rev-vdW-DF2 gives the band of the skeletal bend at CH bonded to two C and Ir (the 2nd highest in wavenumber of 4 such; one mode per cell) at the reacting site after the step RuCp2 → Ru(C5H5)* + C5H5* on Ir(111)-(2×2)-O (fcc hollow, 1/4 ML) (1.0 nm² cell) (remark: such values missed their lab check in r2SCAN+rVV10; the product may have lower forms) an ω_harm of 623 cm⁻¹.
DFT-PBEsol gives the band of the bend of OH bonded to Si (the highest in wavenumber of 3 such; one mode per cell) at the reacting site before the step O-H* + Si(nPr)(OMe)3 → O-Si(OMe)3* + C3H8 on amorphous SiO2 with 4.1 OH/nm² (1.5 nm² cell) (remark: such values missed their lab check in r2SCAN+rVV10; one small patch, and a learned potential made the glass) an ω_harm of 1176 cm⁻¹.
r2SCAN+rVV10 predicts that the band of the bend of NH bonded to two Si (mixed with the torsion of OH bonded to Si; the lower in wavenumber of 2 such; one mode per cell) at the reacting site before the step O-H* + SiMe3(NMe2) → O-SiMe3* + HNMe2 on β-Si3N4(0001) covered with OH (6.0 nm⁻²) and NH (6.0 nm⁻²) (1.5 nm² cell) (remark: such values missed their lab check in r2SCAN+rVV10) has an ω_harm of 814 cm⁻¹ and a harmonic freq. (deuterated, H → D) of 610 cm⁻¹.
DFT-PBEsol gives the band of the antisymmetric C-H stretch of CH3 bonded to three Ru (2 modes per cell) at the reacting site after the step SiMe3* → SiMe2* + Me* (earlier: SiMe3(NMe2) dissociates at its bond to NMe2) on bare Ru(0001) (1.0 nm² cell) (remark: such values missed their lab check in r2SCAN+rVV10; the product may have lower forms) a harmonic vibrational frequency (intensity-weighted average) of 2722 cm⁻¹.
rev-vdW-DF2 predicts that the band of the antisymmetric C-H stretch of CH3 bonded to Si (2 modes per cell) at the reacting site after the step SiH3CH3(g) → SiH2CH3* + H* (at two bonded surface atoms (bare Ge and bare Ge)) on otherwise H-terminated Si(110) (1.3 nm² cell) (remark: the product may have lower forms) has a harmonic vibrational frequency (intensity-weighted average) of 3015 cm⁻¹.
r2SCAN+rVV10 predicts that the band of the symmetric W-N stretch of N bonded to two C and two W (mixed with the motion of the slab's own bonds; one mode per cell) at the reacting site after the step SiMe3(NMe2) → SiMe3* + NMe2* on pristine W(110) slab (1.1 nm² cell) (remark: such values missed their lab check in r2SCAN+rVV10; the product may have lower forms) has an ω_harm of 307 cm⁻¹ and a harmonic freq. (deuterated, H → D) of 283 cm⁻¹.
RPBE at r2SCAN's lattice gives Zn substituting for Ga next to S substituting for O (ZnGa–SO) in monoclinic gallium oxide (charge +3, at a 6-fold site of Ga and a 4-fold site of O, C1 but nearly Cs symmetry, local vibrational mode: the highest of 2) (remark: its lab check passed, but had no case like this) a harmonic vibrational wavenumber of 866 cm⁻¹.
r2SCAN+rVV10 gives the band of the bend of OH bonded to Mo and Si (the lower in wavenumber of 2 such; one mode per cell) at the reacting site after the step O-H* + MoO2Cl2 → O-MoO2Cl* + HCl on OH-terminated 4H-SiC(0001) (one OH per surface Si atom) (1.0 nm² cell) (remark: an idealized termination; the product may have lower forms) an ω_harm of 1035 cm⁻¹ and a harmonic freq. (deuterated, H → D) of 763 cm⁻¹.